Simulation summary

FePtO2 in R-3m
functional: r2SCAN+U
states at Fermi level with spin-orbit coupling: 0.12 per eV per atom

MnTa2NbS8 in Pmm2, #25
functional: r2SCAN+rVV10
states at Fermi level with spin-orbit coupling: 0.45 per eV per atom
cohesive energy with spin-orbit coupling: 5.25 eV/atom

Mn2NiCuSb2 in R3m, #160
functional: r2SCAN
states at Fermi level with spin-orbit coupling: 0.18 per eV per atom

Y3TeSe2 in P-3m1
functional: r2SCAN+rVV10
states at Fermi level with spin-orbit coupling: 0.51 per eV per atom

Gd3Mg3TlIn2 in P-62m, #189
functional: r2SCAN
states at Fermi level with spin-orbit coupling: 0.13 per eV per atom

Co3Ir2 in C2/m, #12
functional: r2SCAN
states at Fermi level with spin-orbit coupling: 1.10 per eV per atom
cohesive energy with spin-orbit coupling: 5.27 eV/atom

Ba2NiBi5 in I4mm, #107
functional: r2SCAN+rVV10
states at Fermi level with spin-orbit coupling: 0.42 per eV per atom

MoMnPt6 in P4/mmm, #123
functional: r2SCAN
states at Fermi level with spin-orbit coupling: 0.55 per eV per atom

CuAuAl in Ama2, #40
functional: r2SCAN
states at Fermi level with spin-orbit coupling: 0.26 per eV per atom

Sc3CoPt in P-1
functional: r2SCAN
states at Fermi level with spin-orbit coupling: 0.64 per eV per atom
cohesive energy with spin-orbit coupling: 4.99 eV/atom

SrYPt4Si4 in P4mm, #99
functional: r2SCAN
states at Fermi level with spin-orbit coupling: 0.41 per eV per atom

WPd6Cu in P4/mmm, #123
functional: r2SCAN
states at Fermi level with spin-orbit coupling: 0.44 per eV per atom

Y6RhSn2 in P-62m, #189
functional: r2SCAN
states at Fermi level with spin-orbit coupling: 0.74 per eV per atom

Cu2ZnSbS4 in I-42m, #121
functional: r2SCAN
states at Fermi level with spin-orbit coupling: 0.41 per eV per atom

PaRuRh2H in P4/mmm, #123
functional: r2SCAN
states at Fermi level with spin-orbit coupling: 0.55 per eV per atom

Tl2CeU2Se6 in C2/m, #12
functional: r2SCAN+rVV10
states at Fermi level with spin-orbit coupling: 0.17 per eV per atom